{"formula": "amorphous InGaZnO4", "case": "Ga atom (neighbours O at 1.82, 1.90, 1.93 and 2.16 Å; H at 1.79 Å; nearest metal Zn at 2.99 Å; 1.79 Å from the defect) at an O vacancy holding one H (charge +1; as H on metal; the missing O was bonded to 1 In, 2 Ga and 1 Zn; nearest metals Ga at 1.9 Å, Zn at 2.1 Å, In at 2.3 Å, Ga at 2.5 Å and Ga at 2.9 Å)", "xc": "DFT-r2SCAN", "remark": "such values missed their lab check; a learned potential made the glass", "quadrupole coupling C_Q of ⁷¹Ga [MHz]": 20.3, "field-gradient asymmetry η": 0.70}